DFT results

crystal	case	method	remark	sole stable charge state q [e]
wurtzite GaN	Cd–O complex (Cd(Ga)–O(N))	HSE06	shallow levels aren't counted	0